{"compound": "Al3RuSn2Y3", "space_group": "P-62m, no. 189", "method": "MACE-MPA-0 (machine-learned potential)", "cell volume per atom [A^3/atom]": 22.1}